nitrided SiO2 on the polar faces of 4H-SiC, interstitial H (charge -1; 2.5 Å into the 4H-SiC from the interface at the Si face (0001) of 4H-SiC; nearest its centre are H at 0.0 Å, Si at 1.7 Å and Si at 1.8 Å) in a stack | PBEsol on HSE06 geometries (remark: atoms' shifts narrowly missed their lab check; one small model of the interface) | defect-induced C 1s core-level binding energy shift (initial-state approximation, single atom at 2.3 Å from the defect centre, lower-valued of 2 groups there): -0.62 eV | change in C 1s binding energy on introducing the defect (initial-state model, single atom, higher in value of 2 kinds of site 2.3 Å from the defect centre): -0.53 eV | defect-induced initial-state Si 2p core-level shift for one atom 3.5 Å from the defect center: -0.41 eV | initial-state ΔBE(Si 2p) due to the defect (avg. of 5 atoms, 3.6 Å from defect center): -0.43 eV